First-principles data

crystal & space group & method & r2SCAN resistivity of a square wire of width 8 nm at 300 K [μΩ·cm] \\
\hline
thorium beryllium aluminum silicide Th2BeAlSi2 & Imm2 & DFT-r2SCAN & 32.9 \\
Li2PtH2 & I4/mmm & DFT-r2SCAN & 15.7 \\
lithium platinum hydride Li2Pt2H3 & Pmmm & DFT-r2SCAN & 5.7 \\
δ′-niobium nitride & - & DFT-r2SCAN & 30.9 \\
Pd3Cu2Zn & P-3m1 & DFT-r2SCAN & 9.8 \\
lithium platinum phosphide Li2PtP & F-43m & DFT-r2SCAN & 59.2 \\
hafnium cobalt silicide HfCo2Si2 & I4/mmm & DFT-r2SCAN & 16.2 \\
lanthanum rhenium silicide LaReSi & P4/nmm & DFT-r2SCAN & 71.0 \\